Simulation summary

When a C atom (bonded to 3 H and N; one of 10 alike) of intact adsorbed Ta(NMe2)5 on dehydrated a-SiO2 (strained, exposed Si sites, 1.4 free OH nm⁻²) (adsorbate coverage of 0.69 per nm²) is calculated with PBEsol ΔSCF on r2SCAN+rVV10 geometries (remark: its lab check passed, but had no case like this; one small patch, and a learned potential made the glass; the surface is metastable, as it has a lower form; at best metastable, as a reacted form is lower), the C 1s core ionization energy (relative to the vacuum level of the surface with no adsorbate, calibrated using one experimental peak) is 291.64 eV.

We ran HSE06 ΔSCF on r2SCAN+rVV10 geometries on a C atom (in C9H21O3Ti; bonded to H, O and 2 C; one of 3 alike) of the adsorbed product of the step O-H* + Ti(OiPr)4 → O-Ti(OiPr)3* + iPrOH on hydroxylated m-HfO2(-111) with 2.3 terminal OH, 2.3 bridging OH and 2.3 H2O per nm² (adsorbate coverage of 0.76 per nm²) (remark: its lab check passed, but had no case like this; the product may have lower forms) and found that its C 1s core ionization energy (relative to the vacuum level of the surface with no adsorbate, calibrated using one experimental peak) is 291.11 eV.

When a C atom (in a molecule with no bond to the surface; bonded to H, 2 C and Ru; one of 8 alike) of intact adsorbed Ru(EtCp)2 on pristine MgO(100) (adsorbate coverage of 0.71 per nm²) is calculated with PBEsol ΔSCF on r2SCAN+rVV10 geometries (remark: its lab check passed, but had no case like this), the C 1s core ionization energy (relative to the vacuum level of the surface with no adsorbate, calibrated using one experimental peak) is 289.29 eV.

When a C atom (bonded to 3 H and Si; one of 2 alike) of intact adsorbed SiMe2Cl2 on clean NiSi(010) surface (indexed in Pnma with b as the shortest axis) (adsorbate coverage of 0.89 per nm²) is calculated with r2SCAN ΔSCF on r2SCAN+rVV10 geometries (remark: its lab check passed, but had no case like this; the thin slab distorts; the surface is metastable, as it has a lower form; at best metastable, as a reacted form is lower; the hole is probably overscreened in this small cell), the C 1s binding energy (referenced to the Fermi level, calibrated to one measured line) is 284.99 eV.

When a C atom (bonded to 3 H and C) of intact adsorbed EtI on bare (0001)-oriented cobalt surface (adsorbate coverage of 1.19 per nm²) is calculated with r2SCAN ΔSCF on r2SCAN+rVV10 geometries (remark: its lab check passed, but had no case like this; at best metastable, as a reacted form is lower; the hole is probably overscreened in this small cell), the C 1s binding energy (referenced to the Fermi level, calibrated to one measured line) is 285.06 eV.

When a C atom (in C8H22N2Si; bonded to 3 H and C; C-C 1.53 Å) of reacted SiH2(NHtBu)2 (turned into C8H23N2Si (with H from the slab, on Ru)) on Ru(0001) with 1 ML of H in fcc sites (adsorbate coverage of 0.63 per nm²) is calculated with r2SCAN ΔSCF on r2SCAN+rVV10 geometries (remark: its lab check passed, but had no case like this; other products may be lower; the hole is probably overscreened in this small cell), the C 1s binding energy (referenced to the Fermi level, calibrated to one measured line) is 284.71 eV.

When a C atom (bonded to F and 2 C; one of 2 alike) of intact adsorbed hexafluorobutadiene on bare (111)-oriented aluminum surface (adsorbate coverage of 0.91 per nm²) is calculated with PBEsol ΔSCF on r2SCAN+rVV10 geometries (remark: its lab check passed, but had no case like this; at best metastable, as a reacted form is lower), the C 1s binding energy (referenced to the Fermi level, calibrated to one measured line) is 286.34 eV.

When a C atom (in C4H13AlNO; bonded to 3 H and N; one of 2 alike) of the adsorbed product of the step O-AlH2(NEtMe2)* + H2O → O-AlH(OH)(NEtMe2)* + H2 (earlier: AlH3(NEtMe2) binds at O-H and loses H as H2) on hydroxylated α-Al2O3(0001) slab carrying 15.3 bridging OH groups per square nanometer of surface (adsorbate coverage of 0.73 per nm²) is calculated with HSE06 ΔSCF on r2SCAN+rVV10 geometries (remark: its lab check passed, but had no case like this; the product may have lower forms), the C 1s core ionization energy (relative to the vacuum level of the surface with no adsorbate, calibrated using one experimental peak) is 289.82 eV.